Simulation summary

Formula & Symmetry & System & Method & Magnetic moment [μB/atom] \\
\hline
NiO (nickel monoxide) & R-3m & uniaxially strained by +0.75% along [1-100] & RS-DDH & 0.00 \\
Co$_2$LaGeSb & P4/nmm & - & r2SCAN & 0.20 \\
CoGe2F6 & P-1 & - & rev-vdW-DF2 & 0.33 \\
ordered Fe$_2$Ga$_{0.5}$Al$_{2.5}$ & P4/mmm & antiferromagnetic order between adjacent (110) planes & r2SCAN & 0.00 \\